Computed values

According to DFT (PBEsol), a neutral scandium-on-yttrium antisite defect (ScY) in YScAgIn (space group F-43m, cubic) (32-atom supercell) has an electronic DOS in a window of about ±0.4 eV centered on the Fermi energy of 0.869 states/eV per atom.
At the DFT (PBEsol) level, MgAgCu(001) (space group P4/nmm, tetragonal) (slab thickness = 10.0 Å) shows an electronic DOS in a window of about ±0.2 eV centered on the Fermi energy of 0.366 states/eV per atom.
At the HSE06 hybrid DFT level, Cr2AlC (space group R-3m) shows an electronic DOS in a window of about ±0.4 eV centered on the Fermi energy of 0.246 states/eV per atom, a spin polarization around the Fermi energy of 8.48 % and a max. atomic spin moment m$_s$ of 2.751 μB.
According to r2SCAN meta-GGA, Nb substituting for Al in V3Al (space group Pm-3n) (1 in 8) has an energy of substitution of 0.59 eV.
According to WC, a neutral Mg-on-Bi antisite in Mg2BiN (space group R-3m) (28-atom cell) has an electronic DOS in a window of about ±0.4 eV centered on the Fermi energy of 0.149 states/eV per atom.
According to LDA+U, EuFe4P12 (space group Im-3) has an electronic DOS in a window of about ±0.4 eV centered on the Fermi energy of 0.669 states/eV per atom, a spin polarization around the Fermi energy of 10.30 % and a max. atomic spin moment m$_s$ of 6.539 μB.
According to r2SCAN meta-GGA, a gold-for-hafnium substitution (AuHf) in rock-salt HfC (1 in every 16 substituted) has a cell parameter a of 4.641 Å, an average distance from the dopant site to its 6 nearest neighbors of 2.384 Å and a per-atom volume change ΔV/V$_0$ of 0.033 %.
At the r2SCAN meta-GGA level, the (110) surface of Zr3Ni (space group Cmcm) (12.3 Å film) shows an average nearest-neighbor distance of 2.567 Å, a slab thickness d between the centres of the outermost atoms of 11.27 Å and a shortest interatomic distance of 2.412 Å.